At the r²SCAN level, a (100) slab of AuCu₅ (Cmmm, No. 65) (film thickness 3.7 Å) (remark: doubtful) shows a work function of 4.80 eV.